Relaxed structures from a DFT study of Fe on N's site in free-standing monolayer h-BN

They can include metastable forms and reference structures, such as a clean host or a free molecule. Learned potentials proposed many of the starting structures, and made any amorphous part.

A slab (B81FeN80, charge -1, net moment 2 μB), relaxed in HSE06:
162
Lattice="22.4557 0 0 -11.2278 19.4472 0 0 0 16" pbc="T T F"
B 9.979 0 7.035
B 12.477 0 7.035
N 9.979 1.44 7.049
N 12.477 1.44 7.049
B 11.228 2.159 7.05
B 11.228 6.481 7.044
N -3.74 7.92 7.041
N -1.247 7.922 7.039
N 1.247 7.922 7.037
N 3.74 7.92 7.039
N 6.235 7.921 7.038
N 8.732 7.923 7.034
N 11.228 7.923 7.033
N 13.724 7.923 7.035
N 16.22 7.921 7.04
B -4.985 8.639 7.027
B -2.492 8.639 7.021
B 0 8.639 7.019
B 2.492 8.639 7.02
B 4.985 8.639 7.025
B 7.482 8.642 7.028
B 9.979 8.644 7.029
B 12.477 8.644 7.029
B 14.974 8.642 7.029
N -4.989 10.083 7.002
N -2.494 10.083 6.99
N 0 10.083 6.985
N 2.495 10.083 6.989
N 4.989 10.083 7.001
N 7.484 10.084 7.014
N 9.98 10.085 7.022
N 12.476 10.085 7.022
N 14.971 10.084 7.014
B -6.236 10.805 7.005
B -3.741 10.803 6.99
B -1.247 10.802 6.979
B 1.247 10.802 6.979
B 3.741 10.803 6.989
B 6.236 10.805 7.005
B 8.732 10.808 7.019
B 11.228 10.809 7.026
B 13.724 10.808 7.019
N -6.238 12.246 7.002
N -3.742 12.245 6.981
N -1.247 12.244 6.968
N 1.248 12.244 6.968
N 3.743 12.245 6.981
N 6.238 12.246 7.002
N 8.733 12.248 7.024
N 11.228 12.248 7.036
N 13.723 12.248 7.024
B -7.486 12.971 7.022
B -4.99 12.967 6.995
B -2.495 12.965 6.976
B 0 12.964 6.968
B 2.495 12.965 6.975
B 4.991 12.967 6.995
B 7.486 12.971 7.021
B 9.981 12.975 7.044
B 12.475 12.974 7.045
N -7.486 14.409 7.042
N -4.99 14.406 7.006
N -2.495 14.406 6.981
N 0 14.405 6.972
N 2.495 14.406 6.981
N 4.99 14.406 7.005
N 7.486 14.41 7.04
B -6.239 15.131 7.039
B -3.744 15.127 7.002
B -1.248 15.126 6.983
B 1.248 15.126 6.982
B 3.744 15.127 7.001
B 6.24 15.131 7.037
N -3.742 16.566 7.023
N -1.247 16.566 6.997
N 1.248 16.566 6.996
N 3.743 16.566 7.021
B -2.497 17.287 7.019
B 0 17.287 7.004
B 2.497 17.287 7.018
N -2.495 18.727 7.038
N 0 18.727 7.021
N 2.496 18.727 7.037
B 7.48 -0.001 7.075
B 14.975 0 7.073
N 7.482 1.44 7.09
N 14.974 1.44 7.09
B 6.226 2.157 7.138
B 8.727 2.159 7.07
B 13.728 2.159 7.07
B 16.23 2.157 7.138
N 6.233 3.599 7.134
N 8.73 3.6 7.072
N 11.228 3.601 7.054
N 13.725 3.6 7.073
N 16.223 3.599 7.136
B 7.477 4.318 7.092
B 9.978 4.319 7.058
B 12.478 4.32 7.058
B 14.978 4.318 7.094
N -2.49 5.757 7.136
N 2.49 5.756 7.131
N 4.986 5.759 7.108
N 7.482 5.761 7.072
N 9.979 5.761 7.05
N 12.476 5.761 7.051
N 14.973 5.761 7.074
N 17.47 5.759 7.112
B -3.733 6.473 7.095
B -1.243 6.475 7.108
B 1.243 6.475 7.106
B 3.733 6.473 7.091
B 6.23 6.477 7.072
B 8.729 6.48 7.052
B 13.727 6.48 7.052
B 16.226 6.477 7.074
N 9.981 14.411 7.077
N 12.475 14.411 7.079
B -8.735 15.139 7.084
B 8.735 15.139 7.081
B 11.228 15.143 7.118
N -8.734 16.573 7.139
N -6.237 16.568 7.073
N 6.238 16.568 7.069
N 8.734 16.573 7.133
B -7.489 17.294 7.141
B -4.993 17.289 7.064
B 4.993 17.289 7.061
B 7.489 17.295 7.136
N -4.991 18.726 7.096
N 4.991 18.727 7.093
B 4.982 0 7.168
B 17.474 0 7.165
N 4.984 1.439 7.19
N 17.472 1.439 7.19
B 2.475 4.306 7.246
B 4.976 4.313 7.165
B 17.48 4.314 7.169
N 0 5.762 7.153
N 11.228 16.573 7.2
B -9.983 17.311 7.234
B 9.984 17.311 7.229
N -7.485 18.727 7.209
N 7.485 18.728 7.203
B 19.968 0.004 7.346
B 3.721 2.151 7.291
B 18.735 2.152 7.294
N 3.737 3.598 7.252
N 18.718 3.599 7.259
B -2.475 4.307 7.254
B 0 4.315 7.304
B 2.488 0.004 7.351
N 2.491 1.436 7.437
N 19.965 1.436 7.437
N -1.24 3.6 7.382
N 1.24 3.6 7.373
N -9.98 18.732 7.383
N 9.98 18.733 7.375
B 0 0.017 7.698
B -1.234 2.161 7.726
B 1.232 2.161 7.72
Fe 0.003 1.425 9.032

A slab (B81FeN80, charge -1), relaxed in HSE06:
162
Lattice="22.4557 0 0 -11.2278 19.4472 0 0 0 16" pbc="T T F"
B 9.978 -0.001 7.016
B 12.477 -0.001 7.016
N 9.98 1.44 7.029
N 12.476 1.44 7.029
B 11.228 2.159 7.031
N 11.228 3.6 7.038
B 9.978 4.319 7.048
B 12.478 4.319 7.048
N 9.98 5.761 7.047
N 12.476 5.761 7.047
B 11.228 6.481 7.044
N 8.732 7.923 7.047
N 11.228 7.923 7.042
N 13.724 7.923 7.046
B 7.482 8.642 7.046
B 9.979 8.644 7.043
B 12.477 8.644 7.043
B 14.974 8.642 7.046
N -4.989 10.083 7.025
N -2.494 10.083 7.019
N 0 10.083 7.019
N 2.494 10.083 7.02
N 4.989 10.083 7.026
N 7.485 10.084 7.036
N 9.98 10.085 7.047
N 12.476 10.085 7.047
N 14.971 10.084 7.036
B -6.236 10.805 7.028
B -3.741 10.803 7.012
B -1.247 10.802 7.005
B 1.247 10.802 7.005
B 3.741 10.803 7.013
B 6.236 10.805 7.028
B 8.732 10.807 7.047
B 13.724 10.807 7.047
N -6.237 12.246 7.027
N -3.742 12.245 6.997
N -1.247 12.244 6.982
N 1.247 12.244 6.982
N 3.742 12.245 6.998
N 6.238 12.246 7.027
B -4.99 12.967 7.014
B -2.495 12.965 6.986
B 0 12.964 6.977
B 2.495 12.965 6.986
B 4.991 12.967 7.014
N -4.99 14.406 7.022
N -2.495 14.405 6.984
N 0 14.405 6.971
N 2.495 14.405 6.984
N 4.99 14.406 7.023
B -3.744 15.127 7.008
B -1.248 15.126 6.978
B 1.248 15.126 6.978
B 3.744 15.127 7.009
N -3.743 16.566 7.023
N -1.248 16.566 6.985
N 1.248 16.566 6.985
N 3.743 16.566 7.024
B -2.497 17.287 7.009
B 0 17.286 6.989
B 2.497 17.287 7.009
N -2.496 18.726 7.024
N 0 18.726 7.001
N 2.496 18.726 7.024
B 7.48 -0.001 7.068
B 14.976 -0.001 7.069
N 7.483 1.439 7.084
N 14.973 1.439 7.084
B 6.228 2.157 7.147
B 8.728 2.159 7.057
B 13.728 2.159 7.057
B 16.228 2.157 7.147
N 6.235 3.6 7.147
N 8.731 3.6 7.063
N 13.725 3.6 7.063
N 16.221 3.6 7.147
B 7.478 4.318 7.095
B 14.978 4.318 7.095
N 4.988 5.761 7.145
N 7.483 5.761 7.081
N 14.973 5.761 7.081
N 17.468 5.761 7.145
B -3.734 6.476 7.143
B 3.734 6.476 7.143
B 6.231 6.478 7.094
B 8.729 6.48 7.057
B 13.727 6.48 7.056
B 16.225 6.478 7.093
N -3.74 7.922 7.079
N -1.246 7.922 7.097
N 1.246 7.922 7.097
N 3.741 7.922 7.079
N 6.236 7.922 7.061
N 16.22 7.922 7.06
B -4.986 8.64 7.053
B -2.491 8.638 7.063
B 0 8.638 7.07
B 2.492 8.638 7.064
B 4.986 8.64 7.053
B 11.228 10.808 7.057
N 8.733 12.247 7.063
N 11.228 12.247 7.082
N 13.723 12.247 7.062
B -7.486 12.97 7.056
B 7.486 12.97 7.056
B 9.981 12.973 7.096
B 12.475 12.973 7.096
N -7.485 14.408 7.083
N 7.485 14.408 7.083
N 9.98 14.408 7.149
N 12.476 14.408 7.148
B -8.734 15.136 7.147
B -6.24 15.131 7.067
B 6.24 15.131 7.068
B 8.734 15.136 7.148
N -6.238 16.568 7.102
N 6.238 16.568 7.103
B -4.994 17.289 7.075
B 4.994 17.289 7.076
N -4.992 18.726 7.103
N 4.992 18.726 7.103
B 4.981 0 7.194
B 17.475 0 7.194
N 4.989 1.439 7.216
N 17.466 1.439 7.217
B 4.978 4.314 7.203
B 17.478 4.314 7.202
N -2.493 5.762 7.213
N 2.493 5.762 7.213
B -1.243 6.474 7.189
B 1.243 6.474 7.19
B 11.228 15.14 7.205
N -8.732 16.568 7.217
N 8.732 16.568 7.218
B -7.49 17.294 7.194
B 7.49 17.294 7.195
N 3.743 3.602 7.319
N 18.713 3.602 7.319
N 0 5.761 7.259
N 11.228 16.565 7.322
N -7.486 18.727 7.264
N 7.486 18.727 7.264
B 3.728 2.152 7.353
B 18.728 2.152 7.353
B -2.48 4.314 7.351
B 2.48 4.314 7.351
B -9.98 17.303 7.354
B 9.98 17.303 7.355
B 2.488 0.004 7.462
B 19.968 0.004 7.462
N 2.509 1.439 7.542
N 19.946 1.439 7.543
N -1.253 3.615 7.541
N 1.253 3.615 7.541
B 0 4.313 7.459
N -9.972 18.715 7.544
N 9.972 18.715 7.544
B 1.273 2.176 7.926
B 21.183 2.176 7.926
B 11.228 19.418 7.927
Fe 0 1.442 9.029

A slab (B81FeN80, charge -2, net moment 1 μB), relaxed in r2SCAN+rVV10:
162
Lattice="22.4948 0 0 -11.2474 19.4811 0 0 0 16" pbc="T T F"
B 9.996 -0.001 7.004
B 12.499 -0.001 7.003
N 9.997 1.442 7.017
N 12.498 1.442 7.017
B 8.744 2.163 7.047
B 11.248 2.163 7.019
B 13.751 2.162 7.047
N 11.248 3.607 7.027
B 9.996 4.327 7.038
B 12.5 4.327 7.038
N 9.997 5.771 7.038
N 12.498 5.771 7.038
B 8.745 6.492 7.048
B 11.248 6.493 7.034
B 13.75 6.492 7.048
N 8.747 7.937 7.038
N 11.248 7.937 7.032
N 13.748 7.937 7.038
B -4.995 8.656 7.048
B 4.995 8.656 7.047
B 7.496 8.657 7.038
B 9.997 8.659 7.034
B 12.498 8.659 7.034
B 15 8.657 7.038
N -4.998 10.101 7.018
N -2.498 10.101 7.012
N 0 10.101 7.011
N 2.499 10.101 7.012
N 4.998 10.101 7.017
N 7.498 10.102 7.027
N 9.998 10.102 7.038
N 12.498 10.102 7.038
N 14.998 10.102 7.028
B -6.247 10.824 7.02
B -3.747 10.822 7.004
B -1.249 10.821 6.997
B 1.249 10.821 6.996
B 3.748 10.822 7.003
B 6.247 10.824 7.019
B 8.748 10.826 7.038
B 11.248 10.827 7.049
B 13.748 10.826 7.038
N -6.248 12.267 7.018
N -3.749 12.266 6.987
N -1.249 12.266 6.971
N 1.25 12.266 6.971
N 3.749 12.266 6.986
N 6.248 12.267 7.017
B -7.498 12.992 7.048
B -4.999 12.989 7.004
B -2.499 12.987 6.975
B 0 12.987 6.965
B 2.5 12.987 6.974
B 4.999 12.989 7.003
B 7.499 12.992 7.047
N -4.999 14.431 7.012
N -2.499 14.431 6.971
N 0 14.43 6.957
N 2.5 14.431 6.971
N 4.999 14.431 7.011
B -3.75 15.154 6.997
B -1.25 15.152 6.965
B 1.251 15.152 6.964
B 3.751 15.153 6.996
N -3.749 16.595 7.012
N -1.25 16.595 6.971
N 1.25 16.595 6.971
N 3.75 16.595 7.011
B -2.501 17.317 6.997
B 0 17.317 6.974
B 2.502 17.317 6.996
N -2.5 18.759 7.012
N 0 18.759 6.987
N 2.501 18.759 7.011
B 7.493 -0.001 7.059
B 15.002 -0.001 7.059
N 7.497 1.442 7.076
N 14.998 1.442 7.075
B 6.241 2.161 7.143
B 16.255 2.161 7.143
N 6.247 3.606 7.144
N 8.747 3.607 7.054
N 13.749 3.607 7.054
N 16.248 3.606 7.144
B 7.492 4.326 7.089
B 15.003 4.326 7.089
N 4.997 5.771 7.144
N 7.497 5.771 7.075
N 14.998 5.771 7.075
N 17.498 5.771 7.144
B -3.742 6.488 7.143
B 3.742 6.488 7.143
B 6.243 6.49 7.089
B 16.253 6.49 7.089
N -3.747 7.936 7.076
N -1.248 7.936 7.095
N 1.249 7.936 7.095
N 3.748 7.936 7.075
N 6.247 7.936 7.054
N 16.248 7.936 7.054
B -2.496 8.654 7.059
B 0 8.654 7.067
B 2.496 8.654 7.059
N 8.748 12.268 7.054
N 11.248 12.268 7.075
N 13.747 12.268 7.054
B 9.998 12.995 7.089
B 12.497 12.995 7.09
N -7.498 14.432 7.076
N 7.498 14.432 7.075
N 9.998 14.432 7.144
N 12.498 14.432 7.144
B -8.749 15.161 7.143
B -6.25 15.157 7.06
B 6.251 15.157 7.059
B 8.749 15.161 7.143
N -6.248 16.596 7.096
N 6.249 16.596 7.095
B -5.002 17.319 7.067
B 5.003 17.319 7.066
N -5 18.759 7.096
N 5 18.759 7.095
B 4.991 0 7.192
B 17.505 0 7.191
N 5 1.441 7.216
N 17.495 1.441 7.215
B 4.988 4.323 7.203
B 17.507 4.323 7.203
N -2.498 5.774 7.216
N 2.499 5.774 7.215
B -1.245 6.486 7.191
B 1.246 6.486 7.191
B 11.248 15.164 7.204
N -8.746 16.595 7.216
N 8.746 16.595 7.215
B -7.502 17.324 7.192
B 7.503 17.324 7.191
N 3.751 3.609 7.325
N 18.744 3.609 7.325
N 0 5.771 7.262
N 11.248 16.593 7.325
N -7.499 18.76 7.263
N 7.499 18.76 7.262
B 3.739 2.156 7.358
B 18.757 2.156 7.358
B -2.487 4.324 7.358
B 2.487 4.324 7.358
B -9.996 17.33 7.358
B 9.996 17.33 7.358
B 2.494 0.003 7.469
B 20.002 0.003 7.468
B 0 4.322 7.469
N 2.518 1.441 7.552
N 19.977 1.441 7.552
N -1.257 3.625 7.552
N 1.258 3.625 7.552
N -9.987 18.744 7.552
N 9.987 18.744 7.552
B 1.291 2.188 7.943
B 21.205 2.188 7.943
B 11.248 19.434 7.943
Fe 0 1.443 9.043

A slab (B81FeN80, charge -2, net moment 1 μB), relaxed in HSE06:
162
Lattice="22.4557 0 0 -11.2278 19.4472 0 0 0 16" pbc="T T F"
N -3.74 7.919 7.039
N -1.247 7.921 7.025
N 1.247 7.921 7.024
N 3.74 7.919 7.038
B -4.987 8.638 7.031
B -2.493 8.638 7.013
B 0 8.638 7.005
B 2.493 8.638 7.015
B 4.987 8.639 7.035
B 14.973 8.642 7.047
N -4.989 10.082 7.002
N -2.495 10.082 6.98
N 0 10.083 6.974
N 2.495 10.083 6.988
N 4.989 10.083 7.015
N 7.485 10.084 7.039
N 12.476 10.085 7.046
N 14.971 10.084 7.027
B -6.237 10.804 7.01
B -3.742 10.802 6.984
B -1.247 10.801 6.97
B 1.247 10.801 6.976
B 3.742 10.802 6.999
B 6.237 10.804 7.027
B 8.733 10.807 7.047
B 13.723 10.807 7.035
N -6.238 12.246 7.004
N -3.743 12.244 6.975
N -1.247 12.244 6.962
N 1.248 12.244 6.97
N 3.743 12.245 6.997
N 6.238 12.246 7.029
N 13.723 12.248 7.037
B -7.487 12.97 7.027
B -4.991 12.966 6.992
B -2.496 12.964 6.971
B 0 12.964 6.969
B 2.496 12.964 6.988
B 4.991 12.966 7.02
N -7.486 14.409 7.044
N -4.99 14.406 7.003
N -2.495 14.405 6.979
N 0 14.405 6.979
N 2.495 14.405 7.002
N 4.99 14.406 7.038
B -6.24 15.131 7.038
B -3.744 15.127 7.001
B -1.248 15.126 6.988
B 1.248 15.126 7
B 3.744 15.127 7.033
N -3.742 16.566 7.024
N -1.247 16.566 7.008
N 1.248 16.566 7.022
B -2.497 17.287 7.028
B 0 17.287 7.026
N 0 18.727 7.049
B 7.481 0 7.084
B 9.979 0 7.059
B 12.477 0 7.073
B 14.975 0 7.122
N 7.482 1.439 7.103
N 9.979 1.44 7.077
N 12.477 1.44 7.09
N 14.974 1.439 7.138
B 6.227 2.158 7.144
B 8.728 2.16 7.093
B 11.228 2.16 7.086
B 13.728 2.16 7.115
N 6.233 3.599 7.142
N 8.731 3.6 7.098
N 11.228 3.6 7.092
N 13.726 3.6 7.115
B 7.478 4.318 7.111
B 9.978 4.32 7.09
B 12.478 4.32 7.098
B 14.978 4.318 7.132
N -2.49 5.756 7.133
N 0 5.761 7.137
N 2.49 5.756 7.119
N 4.986 5.759 7.112
N 7.483 5.76 7.093
N 9.98 5.761 7.083
N 12.477 5.761 7.088
N 14.974 5.76 7.106
N 17.47 5.758 7.129
B -3.734 6.473 7.099
B -1.244 6.474 7.097
B 1.244 6.474 7.092
B 3.734 6.473 7.088
B 6.231 6.478 7.086
B 8.73 6.481 7.079
B 11.228 6.482 7.078
B 13.726 6.481 7.084
B 16.225 6.477 7.096
N 6.235 7.921 7.054
N 8.732 7.923 7.063
N 11.228 7.923 7.064
N 13.724 7.922 7.062
N 16.221 7.921 7.054
B 7.483 8.642 7.051
B 9.98 8.644 7.058
B 12.476 8.644 7.056
N 9.98 10.085 7.051
B 11.228 10.808 7.051
N 8.733 12.248 7.054
N 11.228 12.248 7.06
B 7.487 12.97 7.053
B 9.981 12.973 7.073
B 12.475 12.973 7.062
N 7.486 14.409 7.077
N 9.981 14.411 7.107
N 12.475 14.411 7.094
B -8.736 15.138 7.091
B 6.24 15.13 7.076
B 8.736 15.138 7.118
B 11.228 15.142 7.14
N -8.734 16.573 7.142
N -6.238 16.568 7.071
N 3.742 16.566 7.061
N 6.237 16.567 7.116
B -7.49 17.294 7.14
B -4.994 17.289 7.064
B 2.497 17.287 7.054
B 4.993 17.289 7.108
N -4.991 18.726 7.097
N -2.495 18.727 7.052
N 2.496 18.726 7.08
N 4.991 18.726 7.144
B 4.982 0 7.166
B 17.473 0 7.214
N 4.984 1.438 7.188
N 17.472 1.439 7.235
B 16.229 2.158 7.183
N 3.737 3.598 7.245
N 16.223 3.599 7.174
B 2.476 4.307 7.235
B 4.977 4.314 7.167
B 17.479 4.314 7.195
N 8.734 16.573 7.173
N 11.228 16.573 7.22
B -9.983 17.31 7.243
B 7.489 17.294 7.181
N -7.485 18.727 7.204
N 7.485 18.727 7.25
B 2.488 0.004 7.348
B 3.722 2.152 7.285
B 18.735 2.152 7.326
N 18.719 3.599 7.28
B -2.475 4.307 7.259
B 0 4.315 7.294
B 9.984 17.31 7.259
B 19.969 0.004 7.382
N 2.492 1.437 7.43
N -1.239 3.6 7.38
N 1.24 3.6 7.362
N -9.979 18.732 7.386
N 9.981 18.733 7.403
N 19.966 1.437 7.464
B 0.003 0.017 7.711
B -1.231 2.164 7.737
B 1.236 2.164 7.717
Fe 0.013 1.433 9.038

A slab (B81FeN80, charge +2, net moment 3 μB), relaxed in HSE06:
162
Lattice="22.4557 0 0 -11.2278 19.4472 0 0 0 16" pbc="T T F"
B 9.983 0.002 7.122
B 12.473 0.002 7.124
N 9.981 1.442 7.114
N 12.475 1.442 7.117
B 8.741 2.165 7.125
B 11.228 2.164 7.105
B 13.715 2.165 7.131
N 8.735 3.603 7.111
N 11.228 3.603 7.093
N 13.721 3.603 7.119
B 7.497 4.328 7.129
B 9.984 4.325 7.091
B 12.472 4.325 7.095
B 14.959 4.328 7.139
N 7.488 5.764 7.11
N 9.981 5.763 7.078
N 12.475 5.763 7.083
N 14.968 5.764 7.122
B 6.249 6.489 7.128
B 8.738 6.486 7.085
B 11.228 6.484 7.073
B 13.717 6.486 7.093
B 16.207 6.489 7.141
N 6.24 7.924 7.108
N 8.734 7.923 7.077
N 11.228 7.923 7.069
N 13.722 7.923 7.085
N 16.216 7.924 7.121
B 4.998 8.648 7.121
B 7.49 8.644 7.088
B 9.982 8.642 7.071
B 12.474 8.642 7.076
B 14.965 8.644 7.098
B 17.458 8.648 7.134
N -4.992 10.083 7.121
N -2.496 10.082 7.142
N 0 10.081 7.149
N 2.496 10.082 7.134
N 4.992 10.083 7.109
N 7.487 10.083 7.088
N 9.981 10.082 7.08
N 12.475 10.082 7.084
N 14.969 10.083 7.098
B -3.746 10.805 7.127
B -1.249 10.806 7.138
B 1.249 10.806 7.134
B 3.746 10.805 7.117
B 6.241 10.802 7.1
B 8.734 10.799 7.091
B 11.228 10.798 7.091
B 13.721 10.799 7.098
B 16.215 10.802 7.111
N -6.239 12.243 7.12
N -3.744 12.244 7.123
N -1.248 12.243 7.124
N 1.248 12.243 7.121
N 3.744 12.244 7.115
N 6.239 12.243 7.112
N 8.734 12.242 7.114
N 11.228 12.242 7.119
N 13.722 12.242 7.12
B -4.991 12.962 7.127
B -2.496 12.964 7.123
B 0 12.965 7.12
B 2.496 12.964 7.118
B 4.991 12.962 7.119
B 7.485 12.956 7.126
B 9.98 12.952 7.136
B 12.476 12.952 7.138
B 14.971 12.956 7.133
N -4.992 14.405 7.143
N -2.496 14.405 7.125
N 0 14.405 7.118
N 2.496 14.406 7.122
N 4.992 14.405 7.137
B -3.741 15.123 7.139
B -1.247 15.125 7.121
B 1.247 15.125 7.12
B 3.741 15.123 7.135
N -1.248 16.567 7.124
N 1.248 16.567 7.124
B -2.492 17.286 7.137
B 0 17.287 7.121
B 2.492 17.286 7.137
N -2.495 18.729 7.138
N 0 18.728 7.119
N 2.496 18.729 7.141
B 7.494 0.002 7.164
B 14.962 0.002 7.168
N 7.488 1.443 7.159
N 14.968 1.443 7.166
B 6.257 2.168 7.194
B 16.199 2.168 7.203
N 6.242 3.604 7.177
N 16.214 3.604 7.188
B 5.012 4.334 7.211
B 17.444 4.334 7.222
N 4.994 5.764 7.176
N 17.461 5.764 7.189
B 3.758 6.495 7.192
B 18.698 6.495 7.204
N -3.746 7.924 7.167
N -1.249 7.921 7.202
N 1.249 7.921 7.197
N 3.746 7.924 7.155
B -2.501 8.65 7.169
B 2.501 8.65 7.161
B 0 8.65 7.182
N -7.486 14.402 7.166
N 7.486 14.402 7.162
N 9.981 14.401 7.185
N 12.475 14.401 7.187
B -6.235 15.117 7.169
B 6.235 15.117 7.165
B 8.729 15.106 7.2
B 11.228 15.1 7.22
B 13.726 15.106 7.203
N -6.24 16.566 7.202
N -3.745 16.567 7.151
N 3.745 16.567 7.15
N 6.24 16.566 7.202
B -4.984 17.283 7.184
B 4.984 17.283 7.184
N -4.991 18.729 7.199
N 4.991 18.729 7.203
B 5.009 0 7.253
B 17.447 0 7.258
N 4.996 1.442 7.259
N 17.46 1.443 7.267
B 3.785 2.176 7.323
B 18.671 2.176 7.331
N 3.748 3.605 7.294
N 18.708 3.605 7.304
B 2.529 4.35 7.322
B 19.926 4.351 7.33
N -2.5 5.766 7.266
N 0 5.763 7.303
N 2.5 5.766 7.257
B -1.257 6.499 7.256
B 1.257 6.499 7.251
N -8.731 16.56 7.265
N 8.732 16.56 7.265
N 11.228 16.56 7.302
B 9.973 17.242 7.329
B 12.483 17.242 7.329
B -7.475 17.27 7.256
B 7.476 17.27 7.257
N -7.484 18.726 7.303
N 7.484 18.726 7.307
N 2.504 1.436 7.437
N 19.952 1.436 7.442
N -1.248 3.611 7.441
N 1.248 3.611 7.437
B 0 4.36 7.395
N -9.972 18.722 7.441
N 9.972 18.722 7.441
B -8.699 19.428 7.395
B 8.7 19.428 7.398
B 1.362 2.227 7.521
B 21.094 2.227 7.525
B 11.228 19.316 7.524
Fe 0.002 1.441 8.931

A slab (B81FeN80, charge +1, net moment 4 μB), relaxed in HSE06:
162
Lattice="22.4557 0 0 -11.2278 19.4472 0 0 0 16" pbc="T T F"
B 7.488 0.001 0.049
B 9.981 0.001 0.034
B 12.475 0.001 0.034
B 14.968 0.001 0.05
N 7.483 1.442 0.05
N 9.98 1.442 0.034
N 12.476 1.442 0.036
B 8.735 2.163 0.04
B 11.228 2.162 0.034
B 13.721 2.163 0.043
N 8.732 3.602 0.038
N 11.228 3.602 0.034
N 13.724 3.602 0.043
B 7.489 4.324 0.046
B 9.981 4.323 0.034
B 12.474 4.323 0.037
N 7.485 5.762 0.04
N 9.98 5.762 0.033
N 12.476 5.762 0.036
N 14.971 5.762 0.048
B 6.241 6.484 0.043
B 8.735 6.483 0.033
B 11.228 6.483 0.033
B 13.721 6.483 0.04
N 3.743 7.92 0.044
N 6.238 7.922 0.034
N 8.733 7.923 0.031
N 11.228 7.923 0.033
N 13.723 7.923 0.038
N 16.218 7.922 0.045
B -4.992 8.644 0.045
B 2.498 8.645 0.043
B 4.993 8.644 0.034
B 7.487 8.643 0.03
B 9.981 8.643 0.031
B 12.475 8.643 0.035
B 14.969 8.643 0.039
N -4.991 10.082 0.039
N -2.495 10.082 0.039
N 0 10.081 0.037
N 2.496 10.082 0.032
N 4.991 10.082 0.028
N 7.486 10.083 0.028
N 9.981 10.084 0.033
N 12.475 10.084 0.036
N 14.97 10.083 0.038
B -6.239 10.803 0.038
B -3.744 10.804 0.037
B -1.248 10.804 0.035
B 1.248 10.804 0.031
B 3.744 10.804 0.027
B 6.239 10.803 0.027
B 8.734 10.802 0.032
B 11.228 10.802 0.037
B 13.722 10.802 0.039
N -6.239 12.245 0.039
N -3.744 12.244 0.034
N -1.248 12.243 0.03
N 1.248 12.243 0.026
N 3.744 12.244 0.025
N 6.239 12.245 0.029
N 8.734 12.245 0.037
N 11.228 12.245 0.045
N 13.722 12.245 0.044
B -7.486 12.962 0.045
B -4.991 12.964 0.037
B -2.495 12.964 0.031
B 0 12.965 0.027
B 2.496 12.964 0.025
B 4.991 12.964 0.028
B 7.486 12.963 0.037
B 9.981 12.961 0.048
N -4.992 14.406 0.041
N -2.496 14.406 0.031
N 0 14.405 0.026
N 2.496 14.406 0.026
N 4.992 14.406 0.033
N 7.488 14.407 0.048
B -3.743 15.125 0.037
B -1.247 15.126 0.029
B 1.248 15.126 0.027
B 3.743 15.125 0.032
B 6.238 15.123 0.046
N -3.745 16.567 0.041
N -1.248 16.567 0.03
N 1.248 16.567 0.029
N 3.745 16.567 0.037
B -2.494 17.287 0.036
B 0 17.287 0.03
B 2.495 17.287 0.034
N -2.496 18.728 0.038
N 0 18.728 0.031
N 2.497 18.728 0.038
B 4.997 0 0.089
B 17.459 0 0.09
N 4.985 1.442 0.093
N 14.973 1.442 0.053
N 17.471 1.442 0.097
B 3.753 2.166 0.136
B 6.242 2.163 0.067
B 16.214 2.164 0.071
B 18.703 2.167 0.14
N 3.739 3.599 0.122
N 6.236 3.601 0.063
N 16.22 3.601 0.07
N 18.717 3.599 0.128
B 2.505 4.327 0.134
B 4.997 4.325 0.08
B 14.967 4.324 0.052
B 17.459 4.325 0.087
B 19.951 4.327 0.139
N -2.493 5.757 0.096
N 0 5.759 0.111
N 2.493 5.757 0.09
N 4.989 5.76 0.061
N 17.466 5.76 0.07
B -1.251 6.488 0.088
B 1.251 6.488 0.085
B 3.747 6.484 0.063
B 16.214 6.484 0.053
B 18.709 6.484 0.071
N -3.742 7.92 0.054
N -1.248 7.92 0.06
N 1.248 7.92 0.057
B -2.497 8.645 0.05
B 0 8.645 0.051
B 12.475 12.961 0.051
N -7.488 14.407 0.054
N 9.982 14.407 0.066
N 12.474 14.407 0.068
B -6.237 15.123 0.052
B 8.733 15.121 0.067
B 11.228 15.118 0.085
B 13.723 15.121 0.071
N -8.736 16.571 0.097
N -6.241 16.567 0.063
N 6.241 16.567 0.059
N 8.737 16.571 0.094
N 11.228 16.571 0.126
B -7.482 17.281 0.091
B -4.989 17.286 0.055
B 4.989 17.286 0.052
B 7.482 17.281 0.088
B 9.98 17.275 0.137
B 12.475 17.275 0.139
N -7.487 18.728 0.114
N -4.993 18.729 0.062
N 4.993 18.729 0.061
N 7.488 18.728 0.114
N 2.483 1.435 0.207
N 19.973 1.435 0.209
N -1.237 3.593 0.208
N 1.237 3.593 0.206
B 0 4.34 0.175
N -9.982 18.74 0.208
N 9.982 18.74 0.208
B -8.717 19.438 0.176
B 8.717 19.438 0.177
B 1.283 2.181 0.319
B 21.173 2.181 0.32
B 11.228 19.407 0.318
Fe 0 1.441 1.848
